rev-vdW-DF2 gives a bilayer of GaSe-type GaInSe2 (Se-Ga-In-Se from the bottom) on SnSe2 sliding from AbC AccA to AbC BaaB stacking (sites lettered from the bottom, anions in capitals, strained to a common lattice) (remark: not checked against measurements) a lattice const. of 3.871 Å, a change in the electrostatic potential step (top vacuum minus bottom vacuum) of -98.2 mV and a switchable 2D polarisation (half the magnitude of the change in vertical dipole per unit area) of 0.435 pC/m.